DFT results

Calculations on a two-dimensional (2D) nanosheet of HfSSe (space group P3m1, #156) (5 layers) with HSE06@PBE (remark: doubtful) yield an E_vac − E_CBM of 4.7 eV.